formula	system	functional	d(N_ads–Ru_surf), shortest [Å]	nitrogen–hydrogen bond length in the adsorbate [Å]
NH2 adsorbed on Ru(0001) precovered with 0.6 cymene per nm²	1.59 nm² cell, cymene: p-cymene	rev-vdW-DF2	2.11	1.02